First-principles data

| Formula | Space group | System | Functional | Result |
|---|---|---|---|---|
| tetragonal NdAlSi (neodymium aluminum silicide) | I41md | (001) biaxial strain, ε = -1.5% | PET-OMat-S (machine-learned potential) | V/N 21.3 Å^3/atom |
| w-BN | - | uniaxial [0001] strain of +1.5% | LDA | electron effective mass 0.41 m0 |